Simulation summary

- Mn substituting for Al at the Σ5 (210)[001] symmetric tilt grain boundary in NiAl with the CsCl structure, most stable solute configuration, Γ = 1/0.73 atoms/nm²: DFT (r2SCAN) minimum Mn-Ni distance from the solute 2.49 angstrom, minimum Mn-Al distance from the solute 2.85 angstrom, Q_Bader(Mn solute) 0.57 e, μ_Hirshfeld(Mn solute) 3.74 Bohr magnetons, V_Voronoi of the Mn solute 14.0 Å³